NaCl-type barium selenide (001), 6.7 Å film by r2SCAN meta-GGA → average nearest-neighbor distance 3.210 Å, distance between the top and bottom atomic planes of the slab 3.237 Å, minimum interatomic distance 3.210 Å
Sn2GeSe6, neutral antisite Sn on the Se sublattice (SnSe) (next to 1 Ge and 2 Sn) in a sheet, 27-atom cell by DFT (PBE) (remark: doubtful) → EA 4.79 eV
fergusonite yttrium niobate (space group C2/c, no. 15), Ta dopant on a Nb site (TaNb), 1 in 4 by HSE06@PBE → calculated largest gap near E_F 5.662 eV, calculated ε(lowest unoccupied) − ε(highest occupied) 5.662 eV; vs experimental value: undoped YNbO4 (C2/c): optical gap 4.4 eV (luminescence excitation spectrum)
Zn3P2 (zinc phosphide) (space group Ia-3, no. 206), Sn dopant on a P site (SnP) (site 1 of 2), 1 in 16 by r2SCAN meta-GGA → lattice parameter a 11.42 Å, average distance from the impurity site to the 6 nearest atoms 2.652 Å, change in average atomic volume 2.153 %
B2 LaHg (110), 16.6 Å film by DFT-LDA (remark: doubtful: it includes the strain energy of another functional's geometry) → surface energy per unit area 0.87 J m⁻²
TaWMo (space group I4mm, no. 107) by DFT (PBEsol) → calculated band gap 0.00 eV
Hg4TeSe3 (space group P-43m, no. 215) by r2SCAN+D3(BJ)-ATM → bulk modulus 49 GPa
GeSi2N4 (space group P21/m), neutral Cu interstitial, 28-atom cell, from the pure elements by SevenNet-l3i5+D3(BJ) (machine-learned potential) → E_f 2.05 eV